Computed values

According to LDA, Mg₆Se₅S in P6̄2m, No. 189 (remark: doubtful: it includes the strain energy of another functional's geometry) has a mixing energy relative to MgSe and MgS in the P63/mmc structure of 6.017 meV per atom. At the PET-OMAD-S (machine-learned potential) level, Mg3SeS2 in Cmcm shows a mixing energy relative to MgSe and MgS in the P63/mmc structure of 9.289 meV per atom.